Computed values

Q: What does GGA-PBEsol give for the Ag2AuPt (11-20) surface [P-6m2] (7.0 Å film)?
A: The DOS near E_F (about ±0.2 eV) is 0.404 states/eV per atom.